1. Al2RuMn [P4/mmm, tetragonal]: r2SCAN formation enthalpy -0.57 eV per atom
2. Al2GaKBr8 [R-3, rhombohedral]: r²SCAN+rVV10 shifted to the HSE06 gap no(589 nm) 1.89, refractive index n in the crystallographic c direction at λ = 589 nm 1.88
3. Ti2MoSi [P4/mmm]: r2SCAN electronic density of states at the Fermi level N(EF) 0.38 per eV per atom
4. PuMgBr4 [P2/m, monoclinic]: r²SCAN+rVV10 electron mass 2° off the c-axis 0.43 mₑ, conduction-band effective mass along b 0.46 mₑ, electron effective mass at 2° from the normal to the bc plane 1.9 mₑ
5. CrV2As4 [C2/m, monoclinic]: r2SCAN average Bader charge of V 1.16 e, average Bader charge of Cr 0.94 e, average Bader charge of As -0.82 e
6. C6H14Mn2N2O10P2 [P2_1/c, monoclinic]: r²SCAN+rVV10 average electron effective mass 11.00 mₑ
7. Mo2InKO8 [Pnma, orthorhombic]: r2SCAN effective hole mass parallel to a 4.0 mₑ, c-axis hole effective mass 6.0 mₑ, hole effective mass along the b axis 8.5 mₑ
8. Cr2LaC2 [I4/mmm, tetragonal]: r2SCAN 5d-projected local density of states at the Fermi level per eV per lanthanum atom 0.34, 4f-projected local density of states at the Fermi level per eV per lanthanum atom 0.082, 3d-projected local density of states at the Fermi level per eV per chromium atom 0.66, 2p-projected local density of states at the Fermi level per eV per carbon atom 0.12
9. Ba2CdZnAs2F2 [P-4m2]: r²SCAN with spin–orbit coupling r2SCAN Eg w/ SOC 0.82 eV
10. OsAg2CsBr8 [P-1, triclinic]: r²SCAN+rVV10 theoretical energy gap 0.00 eV
11. Mg14CdZnO16 [Pmmm]: r²SCAN with spin–orbit coupling SOC-induced valence-band spin splitting 0.00 meV, spin-splitting parameter α of the valence band 0.00 eV Å, conduction-electron spin splitting 0.00 meV, conduction-band spin-splitting coefficient α 0.00 eV Å
12. HfNb2Al2 [P4/mbm]: r2SCAN electronic density of states at the Fermi level N(EF) 0.56 per eV per atom
13. ZnBaPF [P4/nmm, tetragonal]: HSE06 theoretical energy gap 1.22 eV
14. ZnHfCa [P4/nmm, tetragonal]: r2SCAN average Bader charge of Ca 1.12 e, average Bader charge of Hf 0.71 e, average Bader charge of Zn -1.80 e
15. Au5Ag6Pt [Immm, orthorhombic]: r2SCAN Pt 5d orbital occupancy per atom 9.3, DOS-weighted average of E − EF over occupied Pt 5d states -2.33 eV, Ag 4d orbital occupancy per atom 9.9, DOS-weighted average of E − EF over occupied Ag 4d states -4.56 eV, Au 5d orbital occupancy per atom 9.8, DOS-weighted average of E − EF over occupied Au 5d states -4.32 eV
16. NpY2Li2S6 [C2/m, monoclinic]: r2SCAN m*_DOS (electrons) 7.3 mₑ, CB effective density of states at 300 K 4.9e+20 cm⁻³, energy difference from the first conduction band to the next with the same spin 0.00 eV, effective mass (holes) 13 mₑ, hole DOS mass mdh 13 mₑ, valence band effective density of states Nv at 300 K 1.1e+21 cm⁻³
17. LaMgAgGe2 [I-4m2]: r2SCAN formation enthalpy -0.57 eV per atom
18. In2MgBiO6 [R3, rhombohedral]: HSE06 theoretical energy gap 0.78 eV
19. Ni6ZnSb [P-6m2]: r2SCAN 11 component of the elastic stiffness tensor in Voigt notation 298 GPa, 12 component of the elastic stiffness tensor in Voigt notation 140 GPa, 13 component of the elastic stiffness tensor in Voigt notation 119 GPa, 33 component of the elastic stiffness tensor in Voigt notation 338 GPa, 44 component of the elastic stiffness tensor in Voigt notation 61.2 GPa
20. La4SnSb2Te [I-4m2]: r²SCAN+rVV10 volume-normalized absorption cross section of a small nanosphere in water (400–700 nm) 13 μm²/μm³, volume-normalized absorption cross section of a small nanosphere in water (700–1350 nm) 6.8 μm²/μm³
21. ZnSr5 [P4/mmm, tetragonal]: r2SCAN 11 component of the elastic stiffness tensor in Voigt notation 32.8 GPa, 12 component of the elastic stiffness tensor in Voigt notation 1.6 GPa, 13 component of the elastic stiffness tensor in Voigt notation 10.1 GPa, 33 component of the elastic stiffness tensor in Voigt notation 26.4 GPa, 44 component of the elastic stiffness tensor in Voigt notation 10.2 GPa, 66 component of the elastic stiffness tensor in Voigt notation 4.9 GPa
22. PaCr2CdO8 [I-4m2, tetragonal]: r²SCAN+U average electron effective mass 4.90 mₑ
23. AlZn3Zr2 [Fmmm, orthorhombic]: r2SCAN perceptual lightness L* 74, a* (CIELAB colour) 0.00, CIELAB b* 7, C*ab 7
24. VNbO4 [I4_1/a, tetragonal]: r²SCAN+U principal EFG component Vzz at the Nb site 11.2 ×10²¹ V/m², (Vxx − Vyy)/Vzz at the Nb site 0.00, Nb quadrupolar coupling constant CQ (absolute value) 86.8 MHz, highest Nb NQR frequency 14.5 MHz, principal EFG component Vzz at the V site 3.52 ×10²¹ V/m², (Vxx − Vyy)/Vzz at the V site 0.00